DFT results

crystal & space group & system & theory & longest distance from H to its first shell of neighbours [Å] & mean transverse strain [%] \\
\hline
Li2ZnTiH8 & P-1 & -1.5% [001] uniaxial strain & GGA-PBEsol & 2.345 & 0.223 \\